LaAgSeTe [R-3m, no. 166]
functional: GGA-PBEsol
lowest optical phonon frequency at Γ (imaginary shown as negative): 15.68 cm^-1